At the DFT-PBE level, NiAs$_{2}$O$_{6}$(11$\bar{2}$0) surface (P$\bar{3}$1m, No. 162) (thickness t = 7.3 Å) shows a mean distance to the nearest neighbour of 1.820 Å, a distance between the film's outermost nuclei of 6.942 Å and a shortest distance between two atoms of 1.741 Å.

According to DFT-PBE, Ti$_{5}$ZrN$_{6}$(010) surface (C2/m, No. 12) (thickness t = 4.6 Å) has a mean distance to the nearest neighbour of 2.082 Å, a distance between the film's outermost nuclei of 3.043 Å and a shortest distance between two atoms of 2.038 Å.

At the DFT-PBEsol level, the (11-20) surface of wurtzite GaAs (P63mc) (4.0 Å film) shows a mean distance to the nearest neighbour of 2.408 Å, a distance between the film's outermost nuclei of 2.480 Å and a shortest distance between two atoms of 2.408 Å.

According to DFT-PBEsol, Ni$_{2}$Pd$_{3}$PtSi$_{3}$(010) surface (Amm2, No. 38) (thickness t = 15.8 Å) has a mean distance to the nearest neighbour of 2.340 Å, a distance between the film's outermost nuclei of 14.64 Å and a shortest distance between two atoms of 2.268 Å.

According to DFT-PBE, the (100) surface of YTaGa6 (I4mm) (10.0 Å film) has a mean distance to the nearest neighbour of 2.786 Å, a distance between the film's outermost nuclei of 8.837 Å and a shortest distance between two atoms of 2.630 Å.

According to DFT (LDA), WZ aluminum arsenide(10$\bar{1}$0) surface (thickness t = 6.9 Å) has a mean distance to the nearest neighbour of 2.389 Å, a distance between the film's outermost nuclei of 5.088 Å and a shortest distance between two atoms of 2.351 Å.

According to DFT-PBE, Al$_{3}$PtCoNi(110) surface (P4mm, No. 99) (thickness t = 8.1 Å) has a mean distance to the nearest neighbour of 2.480 Å, a distance between the film's outermost nuclei of 6.404 Å and a shortest distance between two atoms of 2.381 Å.

According to DFT (LDA), MoNb(110) surface (I4$_{1}$/amd, No. 141) (thickness t = 9.0 Å) has a mean distance to the nearest neighbour of 2.639 Å, a distance between the film's outermost nuclei of 6.681 Å and a shortest distance between two atoms of 2.603 Å.